Computed values

crystal & case & theory & remark & ¹⁷O NMR quadrupolar coupling parameter C_Q [MHz] \\
\hline
a-InGaZnO4 & O atom (bonded to 1 In and 3 Zn; 3.70 Å from the defect) at interstitial H (charge +1; as a hydroxyl; nearest metals Ga at 2.3 Å, Zn at 2.4 Å, Zn at 2.6 Å, In at 2.8 Å and In at 2.8 Å) & HSE06 on r2SCAN geometries & such values missed their lab check; a learned potential made the glass; includes a lasting rearrangement of the glass; the sign means little, as η is near 1 & -1.71 \\